Calculations on Ga₄PAs₂Sb (I-4) (-3% axial strain in the [110] direction) with DFT-PBEsol yield a minimum optical phonon frequency ω_min at the Γ point (imaginary modes negative) of 68.21 cm⁻¹.
With WC, we obtain for PdFe₄V (F-43m) (remark: doubtful) a magnetic moment of 1.1 μB per atom.
With DFT-r2SCAN, we obtain for Ga₂Zn₂Pt₂Sc (R-3m) a volume of 16 Å³ per atom.
Calculations on ScSeF (C2/m) ((001) in-plane biaxial strain of +2.25%) with r2SCAN+D3(BJ) yield a volume of 18 Å³ per atom.
Calculations on IrTlCs₂Cl₆ (Fm-3m) with DFT-PBEsol yield a volume of 29 Å³ per atom.
With DFT-PBEsol, we obtain for Zn₂MnBa₂As₂O₂ (I4/mmm) ((001) in-plane biaxial strain of -0.5%) a volume of 18 Å³ per atom.
With MGGAC, we obtain for Zn₂Mg₃O₅ (C2/m) ((010) in-plane biaxial strain of +0.75%) a theoretical band gap of 3.5 eV.
With vdW-DF-cx, we obtain for In₂SnS₂Te₂ (R3m) a density of states within about 0.2 eV of the Fermi energy of 0.281 states/eV per atom.
Calculations on BiSbAlS4Br (Cm) (-2.4% biaxial strain in the (001) plane) with rVV10 (remark: without LO-TO splitting) yield a highest optical phonon frequency at Γ of 326 cm⁻¹.
Calculations on PtZnMoTa (Pmmm) with r2SCAN+SOC yield a density of states within about 0.2 eV of the Fermi energy of 0.716 states/eV per atom and a ⟨vF⟩ of 3.838 10⁵ m/s.
Calculations on CdTi₂C MAX phase with DFT-PBEsol yield a formation enthalpy of -0.6 eV per atom.
With DFT (LDA), we obtain for hcp aluminum (+3.6% shear, axes [1-100] and [0001]) (remark: without LO-TO splitting) a highest optical phonon frequency at Γ of 321 cm⁻¹.